Relaxed structures from a DFT study of O3 adsorbed on hydroxylated monoclinic ZrO2(001), with 7.5 bridging OH per nm²

They can include metastable forms and reference structures, such as a clean host or a free molecule. Learned potentials proposed many of the starting structures, and made any amorphous part.

A slab (H16O75Zr32), relaxed in r2SCAN+rVV10 with the first 36 atoms held:
123
Lattice="10.2553 0 0 0 10.4642 0 0 0 29" pbc="T T F"
H 3.344 1.965 5.001
H 8.471 1.965 5.001
H 3.344 7.197 5
H 8.47 7.197 5.002
O 3.894 1.322 5.456
O 9.021 1.323 5.457
O 3.893 6.554 5.456
O 9.021 6.554 5.457
H 0.603 0.282 5.557
H 5.73 0.278 5.562
H 0.602 5.511 5.561
H 5.73 5.51 5.561
O 4.349 3.903 5.783
O 9.478 3.904 5.783
O 4.349 9.136 5.783
O 9.477 9.136 5.783
O 1.222 0.825 6.076
O 6.349 0.824 6.078
O 1.222 6.057 6.077
O 6.349 6.056 6.077
Zr 3.026 5.014 6.702
Zr 8.153 5.014 6.702
Zr 3.026 10.246 6.702
Zr 8.154 10.246 6.702
Zr 5.121 2.435 6.93
Zr 10.249 2.435 6.93
Zr 5.122 7.667 6.93
Zr 10.249 7.667 6.93
O 1.74 3.493 7.247
O 6.868 3.492 7.246
O 1.74 8.725 7.247
O 6.868 8.724 7.247
O 3.649 1.244 8.036
O 8.777 1.244 8.037
O 3.649 6.476 8.036
O 8.777 6.476 8.037
O 4.068 3.925 8.341
O 9.198 3.925 8.339
O 4.069 9.156 8.337
O 9.196 9.157 8.338
O 0.862 1.638 8.843
O 5.989 1.639 8.843
O 0.862 6.869 8.845
O 5.987 6.872 8.845
Zr 2.494 2.802 9.242
Zr 7.625 2.8 9.239
Zr 2.497 8.032 9.241
Zr 7.625 8.031 9.239
Zr 4.758 0.223 9.674
Zr 9.884 0.224 9.674
Zr 4.758 5.456 9.676
Zr 9.89 5.454 9.678
O 1.314 4.282 10.002
O 6.443 4.287 9.987
O 1.308 9.511 9.995
O 6.439 9.512 9.992
O 3.186 1.337 10.628
O 8.316 1.337 10.626
O 3.186 6.569 10.634
O 8.317 6.568 10.63
O 3.66 3.881 10.93
O 8.791 3.878 10.921
O 3.657 9.111 10.918
O 8.784 9.109 10.922
O 0.405 0.932 11.561
O 5.527 0.925 11.56
O 0.404 6.16 11.573
O 5.53 6.158 11.566
Zr 2.1 4.996 11.891
Zr 7.218 4.987 11.874
Zr 2.093 10.229 11.871
Zr 7.216 10.223 11.873
Zr 4.346 2.421 12.313
Zr 9.484 2.426 12.311
Zr 4.346 7.653 12.313
Zr 9.464 7.65 12.312
O 6.019 3.531 12.663
O 0.891 3.553 12.692
O 0.86 8.798 12.692
O 5.996 8.794 12.689
O 2.765 1.3 13.225
O 7.909 1.29 13.216
O 2.765 6.533 13.242
O 7.884 6.523 13.226
O 3.233 3.991 13.529
O 8.348 3.977 13.501
O 3.203 9.22 13.491
O 8.333 9.207 13.506
O 5.088 1.742 14.311
O 10.213 1.764 14.329
O 5.065 7.007 14.312
O 10.187 7.002 14.328
Zr 1.724 2.785 14.62
Zr 6.856 2.762 14.592
Zr 1.696 8.033 14.597
Zr 6.84 8.016 14.62
Zr 3.807 0.214 14.853
Zr 8.939 0.215 14.854
Zr 8.917 5.449 14.861
Zr 3.813 5.469 14.902
O 5.652 4.398 15.343
O 0.494 4.427 15.417
O 0.516 9.672 15.435
O 5.637 9.66 15.433
O 2.478 1.312 15.791
O 7.605 1.31 15.783
O 2.35 6.516 15.78
O 7.592 6.559 15.797
H 6.224 4.919 15.932
H 1.111 5.032 15.876
H 6.257 10.237 15.917
H 1.138 10.254 15.912
O 2.945 3.897 16.104
O 8.066 3.89 16.084
O 2.969 9.09 16.056
O 8.091 9.127 16.084
H 8.608 3.246 16.547
H 3.528 8.468 16.533
H 8.63 8.475 16.539
H 3.49 3.267 16.583
O 4.512 6.612 16.981
O 4.571 6.123 18.181
O 4.675 4.881 18.29

A slab (H16O75Zr32), relaxed in r2SCAN+rVV10 with the first 36 atoms held:
123
Lattice="10.2553 0 0 0 10.4642 0 0 0 29" pbc="T T F"
H 3.344 1.965 5.001
H 8.471 1.965 5.001
H 3.344 7.197 5
H 8.47 7.197 5.002
O 3.894 1.322 5.456
O 9.021 1.323 5.457
O 3.893 6.554 5.456
O 9.021 6.554 5.457
H 0.603 0.282 5.557
H 5.73 0.278 5.562
H 0.602 5.511 5.561
H 5.73 5.51 5.561
O 4.349 3.903 5.783
O 9.478 3.904 5.783
O 4.349 9.136 5.783
O 9.477 9.136 5.783
O 1.222 0.825 6.076
O 6.349 0.824 6.078
O 1.222 6.057 6.077
O 6.349 6.056 6.077
Zr 3.026 5.014 6.702
Zr 8.153 5.014 6.702
Zr 3.026 10.246 6.702
Zr 8.154 10.246 6.702
Zr 5.121 2.435 6.93
Zr 10.249 2.435 6.93
Zr 5.122 7.667 6.93
Zr 10.249 7.667 6.93
O 1.74 3.493 7.247
O 6.868 3.492 7.246
O 1.74 8.725 7.247
O 6.868 8.724 7.247
O 3.649 1.244 8.036
O 8.777 1.244 8.037
O 3.649 6.476 8.036
O 8.777 6.476 8.037
O 4.071 3.925 8.339
O 9.195 3.925 8.341
O 4.069 9.157 8.338
O 9.196 9.156 8.337
O 0.862 1.638 8.843
O 5.989 1.638 8.844
O 0.86 6.871 8.844
O 5.99 6.869 8.845
Zr 2.497 2.8 9.24
Zr 7.622 2.801 9.242
Zr 2.496 8.031 9.239
Zr 7.625 8.033 9.241
Zr 4.757 0.224 9.675
Zr 9.886 0.223 9.674
Zr 4.762 5.454 9.678
Zr 9.886 5.456 9.676
O 1.314 4.284 9.99
O 6.441 4.281 10.002
O 1.31 9.511 9.993
O 6.436 9.511 9.995
O 3.188 1.337 10.626
O 8.313 1.337 10.629
O 3.189 6.568 10.628
O 8.314 6.569 10.633
O 3.663 3.877 10.922
O 8.787 3.88 10.93
O 3.656 9.11 10.921
O 8.785 9.111 10.918
O 0.4 0.926 11.562
O 5.532 0.932 11.562
O 0.402 6.159 11.565
O 5.532 6.161 11.572
Zr 2.09 4.987 11.874
Zr 7.227 4.995 11.89
Zr 2.089 10.223 11.875
Zr 7.221 10.23 11.872
Zr 4.356 2.426 12.312
Zr 9.473 2.422 12.316
Zr 4.336 7.65 12.31
Zr 9.473 7.653 12.313
O 0.887 3.537 12.672
O 6.017 3.554 12.695
O 0.868 8.794 12.691
O 5.988 8.798 12.691
O 2.781 1.291 13.218
O 7.894 1.299 13.227
O 2.757 6.524 13.223
O 7.893 6.533 13.237
O 3.218 3.977 13.501
O 8.359 3.987 13.529
O 3.205 9.208 13.505
O 8.331 9.22 13.492
O 10.214 1.744 14.318
O 5.086 1.765 14.332
O 5.058 7.002 14.324
O 10.194 7.001 14.315
Zr 1.727 2.765 14.599
Zr 6.853 2.788 14.624
Zr 1.714 8.014 14.619
Zr 6.822 8.032 14.593
Zr 3.81 0.216 14.855
Zr 8.936 0.211 14.856
Zr 3.794 5.447 14.859
Zr 8.939 5.468 14.897
O 0.519 4.396 15.373
O 5.627 4.428 15.419
O 0.511 9.659 15.432
O 5.642 9.671 15.433
O 2.476 1.309 15.785
O 7.613 1.317 15.793
O 2.459 6.549 15.79
O 7.461 6.506 15.769
H 1.11 4.961 15.903
H 6.244 5.043 15.865
H 1.131 10.233 15.92
H 6.264 10.245 15.918
O 2.949 3.887 16.082
O 8.083 3.9 16.116
O 2.964 9.123 16.081
O 8.095 9.083 16.052
H 3.497 3.244 16.54
H 8.628 3.23 16.539
H 3.499 8.477 16.549
H 8.618 8.473 16.583
O 9.564 6.501 17.002
O 9.512 5.77 18.075
O 9.321 6.38 19.147

A slab (H16O75Zr32), relaxed in r2SCAN+rVV10 with the first 36 atoms held:
123
Lattice="10.2553 0 0 0 10.4642 0 0 0 29" pbc="T T F"
H 3.344 1.965 5.001
H 8.471 1.965 5.001
H 3.344 7.197 5
H 8.47 7.197 5.002
O 3.894 1.322 5.456
O 9.021 1.323 5.457
O 3.893 6.554 5.456
O 9.021 6.554 5.457
H 0.603 0.282 5.557
H 5.73 0.278 5.562
H 0.602 5.511 5.561
H 5.73 5.51 5.561
O 4.349 3.903 5.783
O 9.478 3.904 5.783
O 4.349 9.136 5.783
O 9.477 9.136 5.783
O 1.222 0.825 6.076
O 6.349 0.824 6.078
O 1.222 6.057 6.077
O 6.349 6.056 6.077
Zr 3.026 5.014 6.702
Zr 8.153 5.014 6.702
Zr 3.026 10.246 6.702
Zr 8.154 10.246 6.702
Zr 5.121 2.435 6.93
Zr 10.249 2.435 6.93
Zr 5.122 7.667 6.93
Zr 10.249 7.667 6.93
O 1.74 3.493 7.247
O 6.868 3.492 7.246
O 1.74 8.725 7.247
O 6.868 8.724 7.247
O 3.649 1.244 8.036
O 8.777 1.244 8.037
O 3.649 6.476 8.036
O 8.777 6.476 8.037
O 4.07 3.925 8.34
O 9.194 3.924 8.342
O 4.069 9.156 8.339
O 9.196 9.156 8.337
O 0.863 1.637 8.839
O 5.989 1.638 8.844
O 0.862 6.869 8.842
O 5.99 6.869 8.845
Zr 2.497 2.799 9.24
Zr 7.621 2.802 9.243
Zr 2.497 8.03 9.239
Zr 7.624 8.033 9.24
Zr 4.757 0.224 9.674
Zr 9.886 0.225 9.672
Zr 4.762 5.455 9.679
Zr 9.887 5.455 9.676
O 1.314 4.283 9.991
O 6.44 4.281 10.004
O 1.31 9.511 9.992
O 6.435 9.51 9.996
O 3.19 1.338 10.624
O 8.313 1.338 10.629
O 3.189 6.568 10.633
O 8.315 6.57 10.632
O 3.663 3.879 10.925
O 8.786 3.881 10.932
O 3.656 9.109 10.924
O 8.784 9.114 10.917
O 0.405 0.933 11.552
O 5.532 0.932 11.563
O 0.406 6.163 11.559
O 5.533 6.161 11.572
Zr 2.09 4.987 11.877
Zr 7.228 4.997 11.892
Zr 2.09 10.224 11.872
Zr 7.218 10.226 11.874
Zr 4.359 2.428 12.312
Zr 9.471 2.417 12.314
Zr 4.337 7.648 12.316
Zr 9.474 7.654 12.308
O 0.883 3.541 12.671
O 6.018 3.557 12.698
O 0.866 8.803 12.689
O 5.987 8.795 12.694
O 2.785 1.288 13.213
O 7.887 1.299 13.225
O 2.753 6.522 13.233
O 7.897 6.532 13.238
O 3.218 3.976 13.507
O 8.358 3.99 13.536
O 3.205 9.205 13.509
O 8.33 9.215 13.493
O 10.222 1.722 14.294
O 5.086 1.767 14.334
O 5.059 6.994 14.33
O 10.205 6.996 14.289
Zr 1.727 2.758 14.585
Zr 6.849 2.795 14.628
Zr 1.712 8.022 14.619
Zr 6.828 8.02 14.602
Zr 3.813 0.216 14.855
Zr 8.929 0.213 14.852
Zr 3.779 5.452 14.871
Zr 8.945 5.468 14.902
O 0.5 4.356 15.354
O 5.612 4.428 15.429
O 0.503 9.657 15.437
O 5.64 9.665 15.434
O 2.475 1.31 15.781
O 7.617 1.33 15.794
O 7.504 6.518 15.778
O 2.475 6.583 15.812
H 6.231 5.032 15.887
H 1.125 10.239 15.912
H 6.258 10.228 15.932
O 2.92 3.894 16.094
O 8.076 3.91 16.125
H 1.015 4.764 16.068
O 2.958 9.139 16.091
O 8.085 9.1 16.061
H 8.616 3.234 16.544
H 3.503 8.479 16.526
H 3.467 3.251 16.553
H 8.639 8.483 16.553
O 9.8 6.793 16.931
O 0.186 6.516 18.02
O 0.773 5.412 18.074

A slab (H16O75Zr32), relaxed in r2SCAN+rVV10 with the first 36 atoms held:
123
Lattice="10.2553 0 0 0 10.4642 0 0 0 29" pbc="T T F"
H 3.344 1.965 5.001
H 8.471 1.965 5.001
H 3.344 7.197 5
H 8.47 7.197 5.002
O 3.894 1.322 5.456
O 9.021 1.323 5.457
O 3.893 6.554 5.456
O 9.021 6.554 5.457
H 0.603 0.282 5.557
H 5.73 0.278 5.562
H 0.602 5.511 5.561
H 5.73 5.51 5.561
O 4.349 3.903 5.783
O 9.478 3.904 5.783
O 4.349 9.136 5.783
O 9.477 9.136 5.783
O 1.222 0.825 6.076
O 6.349 0.824 6.078
O 1.222 6.057 6.077
O 6.349 6.056 6.077
Zr 3.026 5.014 6.702
Zr 8.153 5.014 6.702
Zr 3.026 10.246 6.702
Zr 8.154 10.246 6.702
Zr 5.121 2.435 6.93
Zr 10.249 2.435 6.93
Zr 5.122 7.667 6.93
Zr 10.249 7.667 6.93
O 1.74 3.493 7.247
O 6.868 3.492 7.246
O 1.74 8.725 7.247
O 6.868 8.724 7.247
O 3.649 1.244 8.036
O 8.777 1.244 8.037
O 3.649 6.476 8.036
O 8.777 6.476 8.037
O 4.067 3.925 8.341
O 9.198 3.925 8.339
O 4.069 9.156 8.337
O 9.196 9.157 8.338
O 0.862 1.638 8.843
O 5.989 1.639 8.843
O 0.862 6.869 8.845
O 5.988 6.871 8.844
Zr 2.494 2.802 9.242
Zr 7.625 2.8 9.24
Zr 2.497 8.033 9.241
Zr 7.624 8.031 9.239
Zr 4.759 0.224 9.674
Zr 9.884 0.224 9.675
Zr 4.758 5.456 9.676
Zr 9.89 5.454 9.678
O 1.313 4.281 10.002
O 6.442 4.285 9.989
O 1.308 9.511 9.995
O 6.438 9.512 9.993
O 3.186 1.337 10.629
O 8.315 1.337 10.627
O 3.186 6.569 10.633
O 8.317 6.568 10.629
O 3.66 3.88 10.93
O 8.791 3.878 10.922
O 3.658 9.111 10.918
O 8.784 9.11 10.921
O 0.405 0.933 11.562
O 5.528 0.926 11.562
O 0.405 6.161 11.571
O 5.53 6.159 11.565
Zr 2.099 4.995 11.89
Zr 7.218 4.987 11.875
Zr 2.094 10.23 11.872
Zr 7.216 10.224 11.875
Zr 4.346 2.422 12.316
Zr 9.484 2.426 12.312
Zr 4.346 7.653 12.312
Zr 9.464 7.65 12.31
O 6.015 3.537 12.671
O 0.89 3.554 12.695
O 0.86 8.799 12.691
O 5.996 8.794 12.691
O 2.766 1.299 13.226
O 7.908 1.291 13.218
O 2.766 6.533 13.237
O 7.885 6.524 13.223
O 3.231 3.987 13.53
O 8.346 3.978 13.501
O 3.203 9.22 13.491
O 8.333 9.209 13.504
O 5.087 1.744 14.318
O 10.214 1.765 14.332
O 5.067 7.002 14.315
O 10.186 7.002 14.323
Zr 1.725 2.788 14.624
Zr 6.855 2.765 14.599
Zr 1.695 8.033 14.593
Zr 6.842 8.014 14.618
Zr 3.809 0.211 14.856
Zr 8.938 0.216 14.856
Zr 8.921 5.448 14.859
Zr 3.811 5.468 14.898
O 0.498 4.427 15.419
O 5.646 4.395 15.372
O 0.514 9.671 15.433
O 5.639 9.659 15.432
O 2.486 1.318 15.793
O 7.605 1.31 15.785
O 2.333 6.506 15.769
O 7.587 6.549 15.79
H 1.115 5.043 15.866
H 6.237 4.958 15.904
H 1.136 10.245 15.919
H 6.258 10.231 15.921
O 2.955 3.901 16.117
O 8.075 3.888 16.082
O 2.967 9.083 16.052
O 8.091 9.123 16.081
H 3.499 3.231 16.539
H 8.62 3.245 16.542
H 3.491 8.474 16.583
H 8.624 8.477 16.55
O 4.437 6.49 17.006
O 4.398 5.744 18.07
O 4.221 6.338 19.152
